{"compound": "As1 B6 N1 P4", "space_group": "P3m1, no. 156", "system": "under 5 GPa pressure", "method": "DFT (r2SCAN)", "volume [Å³/atom]": 11}
{"compound": "Mg3 O6 Sc2", "space_group": "R3m, no. 160", "method": "evGW@r2SCAN", "calculated band gap [eV]": 6.2}